Computed values

| Crystal | Space group | System | Method | ⟨vF⟩ [×10⁵ m/s] |
|---|---|---|---|---|
| Sr2Au6Ga3 | R-3c | r2SCAN structure | r²SCAN | 6.32 |